Simulation summary

PBEsol gives orthorhombic AgCuCo2Nb2 (Pmma, No. 51) (strained +1.5% in shear between [100] and [010]) a calculated Eg of 0.00 eV.

vdW-DF predicts that monoclinic VMn3Li2O8 (C2/m, No. 12) has a heat of formation of -2.29 eV atom⁻¹.

BLYP predicts that tetragonal TiSnBa2O6 (P4/mmm, No. 123) has a volume of 14.4 A^3/atom.

rVV10 gives trigonal ordered ZnS0.5Se0.5 (P3m1, No. 156) (-3.6% (0001) biaxial strain) a calculated Eg of 1.09 eV.

PBEsol gives monoclinic ordered Co3As0.5P0.5 (C2, No. 5) (-1% (010) biaxial strain) a density of states N(E) averaged over approximately EF ± 0.4 eV of 1.108 states/eV per atom, a spin polarization ratio near the Fermi energy of -48.83 %, a largest single-site spin moment (m_max) of 1.332 Bohr magnetons, a strain-induced change in total energy of 1.997 meV/atom and a ⟨σ∥⟩ (tension positive) of -3.058 GPa.

PBE gives tetragonal Al2CoNb (P4/mmm, No. 123) (spin-restricted) a density of states N(E) averaged over approximately EF ± 0.4 eV of 0.804 states/eV per atom.

LDA predicts that PtPdNi2 (I4/mmm) has a magnetic moment per atom of 0.52 Bohr magnetons per atom.

PET-OMat-S+D3(BJ) (machine-learned potential) predicts that VAsO5 (Pmn21) (-2.25% biaxial strain in the (001) plane) has a strain-induced change in total energy of 3.172 meV/atom and a ⟨σ∥⟩ (tension positive) of -1.671 GPa.

PBEsol predicts that tetragonal InGa2AsSb2 (I-4m2, No. 119) (strained +4.5% in shear between [001] and [110]) has an average nearest-neighbor distance ⟨dNN⟩ of 2.805 Å, a minimum first-shell coordination distance d_min of Sb of 2.848 Å and a distance from Sb to its farthest first-shell neighbor of 3.042 Å.

HSE06 gives monoclinic Mo3CrO12 (Pm, No. 6) (+1% uniaxial deformation along [010]) a calculated Eg of 2.21 eV.

PBE gives orthorhombic GaInPSb (Pmm2, No. 25) (-0.8% (001) biaxial strain) (remark: without LO-TO splitting) a highest Γ-point phonon frequency of 292 1/cm.

AM05 predicts that κ-AlFe3C (remark: doubtful) has a volume of 10.0 A^3/atom.